Simulation summary

1. TaS2, sheet, two layers, parallel, S over a deeper S: rev-vdW-DF2 electronic DOS in a window of about ±0.2 eV centered on the Fermi energy 0.516 states/eV per atom, bilayer binding energy 0.431 J/m^2